First-principles data

[hybrid DFT (HSE06)] monoclinic hafnium(IV) oxide (P2₁/c, monoclinic), palladium atom occupying a hafnium lattice site, M_tot = 1 μ_B at q = -3, M_tot = 0 μ_B at q = -4 (remark: it has rearranged away from the named sites): ΔQ (-3/-4) = 12.95 amu^½ Å, largest shift in atomic position between the relaxed -3 and -4 charge states = 1.11 Å